| crystal | system | theory | remark | shortest pseudocubic lattice parameter [Å] | b_pc (a_pc ≤ b_pc ≤ c_pc) [Å] | longest pseudocubic lattice constant [Å] |
|---|---|---|---|---|---|---|
| Gd-doped, O-deficient tetragonal ZrO₂ (P42/nmc) with Gd on 6.25% of cation sites and compensating vacancies on 1.56% of O sites | film constrained in plane to the (111) net of the polar phase, biaxially strained by -1%, own lowest-energy orientation, alloy modeled by one Zr₃₀Gd₂O₆₃ SQS | r2SCAN+rVV10 | not checked against measurements | 5.087 | 5.100 | 5.192 |
| antipolar o-Hf₀.₅Zr₀.₅O₂ (Pbca) with 12.5% Sc cation substitution compensated by 3.12% vacancies on the O sublattice | zero external stress, random alloy modelled by one Hf₁₄Zr₁₄Sc₄O₆₂ SQS | PBEsol | not checked against measurements | 5.018 | 5.085 | 5.194 |